Computed values

We ran harmonic transition-state theory on optB88-vdW//rev-vdW-DF2 on the bond-breaking step NH3* → NH2* + hydrogen adatom on iridium (111) with a preadsorbed CO density of 7.8 nm⁻² (surface cell area 1.03 nm²) (remark: the same calculation in rev-vdW-DF2 missed its lab check on clean surfaces' barriers; the layer rearranges into a higher form than its reference, and a lower one may exist) and found that its log10 of the forward rate constant in s⁻¹ (200 °C) is 0.5, its log10 of the forward rate constant in s⁻¹ (300 °C) is 2.8, its log10 of the forward rate constant in s⁻¹ (400 °C) is 4.4, its log10 of the backward rate constant in s⁻¹ (300 °C, per site at unit coverages) is 5.6 and its log10 of the reaction probability per collision from the gas (300 °C, if the layer doesn't block it) is -6.8.

We ran harmonic transition-state theory on rev-vdW-DF2 on the dissociation of adsorbed BBr2 into adsorbed BBr and Br on Mo(111) (remark: this method missed its lab check on barriers; no saddle was found on the path; a reactant or product has no intact minimum; further bonds break past the saddle) and found that its log10 of the forward rate constant in s⁻¹ (200 °C) is 13.0, its log10 of the forward rate constant in s⁻¹ (300 °C) is 13.1 and its log10 of the forward rate constant in s⁻¹ (400 °C) is 13.1.

When the reaction N2O* → N2* + O* on Ru(0001) precovered with 1.9 chd per nm² (1.59 nm² cell, chd: 1,3-cyclohexadiene) is calculated with harmonic transition-state theory on RPBE//rev-vdW-DF2, the log10 of the forward rate constant in s⁻¹ (200 °C) is 11.3, the log10 of the forward rate constant in s⁻¹ (300 °C) is 11.6, the log10 of the forward rate constant in s⁻¹ (400 °C) is 11.9, the log10 of the backward rate constant in s⁻¹ (300 °C, per site at unit coverages) is -13.2 and the log10 of the reaction probability per collision from the gas (300 °C, if the layer doesn't block it) is -1.7.